Calculated properties

crystal  symmetry  system  functional  remark  result  observed
CSi3  P-3m1  -  GGA-PBE  -  ρ 2.691 g cm⁻³; mean distance to the closest neighbouring atom 2.031 Å; a-axis lattice constant 3.409 Å; cell parameter along the c axis 11.80 Å; average C-site bond length (4 nearest neighbors) 2.011 Å  -
CoSO4  Cmcm  -1.2% biaxial strain in the (100) plane  r²SCAN  -  maximum distance from S to its first-shell neighbors 1.495 Å; ε_⊥ (normal to the (100) plane) 0.761 %  -
Au-Ni-In compound Au2Ni3In2  Cm  -  MACE-MPA-0 (machine-learned potential)  -  bulk modulus 90 GPa  -
yttrium scandium gallium nitride (YScGa4N6)  Cm  -1.2% (001) biaxial strain  MACE-MPA-0 (machine-learned potential)  -  strain energy 3.021 meV/atom; direction-averaged in-plane stress σ_ip (positive for tension) -3.201 GPa  -
ordered Hf1.5Zr1.5N2  C2/m  +3% strain along [001], no Poisson relaxation  GGA-PBE  -  mean distance to the closest neighbouring atom 2.288 Å; shortest Zr nearest-neighbour distance 2.282 Å; maximum distance from Zr to its first-shell neighbors 2.348 Å  -
Zn8S5Se3  P3m1  -  r²SCAN  -  V/N 20.7 Å^3/atom  -
lanthanum tantalate  P-4m2  -  GGA-PBEsol  -  formation enthalpy -3.02 eV per atom  -
CaAl2HfO6  Imm2  at 12 GPa  GGA-PBEsol  -  V/N 9.4 Å^3/atom  -
Al3NP2  P3m1  -  r²SCAN  -  hole effective mass (harmonic mean over directions) 0.397 m₀  -
WTiS2Se2  P3m1  -  GFN1-xTB (tight binding)  -  N(E) within ~0.2 eV of E_F 0.239 states/eV per atom  -
TbN  Fm-3m  -0.8% uniaxial strain along [111]  GGA-PBE  -  a-axis lattice constant 4.900 Å; ρ 9.761 g cm⁻³; mean distance to the closest neighbouring atom 2.450 Å; shortest Tb nearest-neighbour distance 2.450 Å; maximum distance from Tb to its first-shell neighbors 2.450 Å; average lateral strain 0.160 %  unstrained TbN (Fm-3m): a = 4.92 Å, density 9.57 g/cm³ (X-ray density)
Ba2ZrTiO6  P4/mmm  -0.75% biaxial strain in the (001) plane  GGA-PBE  doubtful  hole effective mass (harmonic mean over directions) 1.299 m₀  -
AuAg3In2  P-6m2  -  GGA-PBEsol  -  ρ 11.22 g cm⁻³; mean distance to the closest neighbouring atom 2.765 Å; a-axis lattice constant 4.728 Å; cell parameter along the c axis 5.734 Å; mean first-shell distance at the Ag site 3.022 Å  -
BiGaO2Te  I4mm  -  DFT-LDA  without LO-TO splitting  top zone-centre optical mode 491 cm⁻¹  -
Ni4In3Si3  Pm  -  SevenNet-0 (machine-learned potential)  doubtful: it relaxed to a cell whose proportions differ from the given one's by over 8%  formation enthalpy -0.28 eV per atom  -
zinc metasilicate  Imm2  under biaxial strain of +2.4% in the (100) plane, other dimensions fixed  GGA-PBEsol  -  calculated band gap E_g 1.97 eV  -